DFT results

Formula  Symmetry  System  Method  Remark  Formation energy per atom [eV/atom]
orthorhombic ordered BaS$_{0.25}$Se$_{0.75}$  #65  -  PBEsol+D3(BJ)  doubtful: it includes the strain energy of another functional's geometry  -2.10
cubic ordered ScAuSn$_{0.25}$Ge$_{0.75}$  #215  -  PET-OMat-S (machine-learned potential)  -  -0.71
cubic intermetallic ScAgCuZn  #216  -  rMS-RPBEl  -  -0.24
Sc3AgGa2  P4/mmm  -  GAM  -  -0.45
NbW3Mo2C3  P3m1  -  revTPSS  doubtful: it includes the strain energy of another functional's geometry  -0.17
rhombohedral potassium peroxydicarbonate  #167  -  GGA-PBEsol  -  -1.43
ScAl4P3Se3  Pmm2  -  GGA-PBEsol  -  -0.71
monoclinic Na$_2$ZnSnSeTe$_3$  #8  -  vdW-DF2  -  -0.61
tetragonal intermetallic Ag$_5$Cu$_3$  #123  -  PET-OMat-S (machine-learned potential)  -  0.04
trigonal Zr$_4$CSb$_2$P  #164  -  LDA  -  -1.02
BaCu2SiS3Se  P1  -  GGA-PBEsol  -  -0.90
Y2AgP2O  C2/m  -  AM05  doubtful: it includes the strain energy of another functional's geometry  -1.73
2H-vanadium ditelluride  -  -  HSE06  doubtful: it includes the strain energy of another functional's geometry  -0.46
rhombohedral InGa$_4$N$_3$Sb$_2$  #160  -  HSE06  -  0.03
Rb2I2BrCl  Cm  1 + 1 superlattice  N12  doubtful: it includes the strain energy of another functional's geometry  -1.21
cubic cesium cobalt chloride Cs$_2$CoCl$_6$  #225  -  HSE06  doubtful: the run may have ended in a false, metastable or unconverged electronic or spin state  -1.25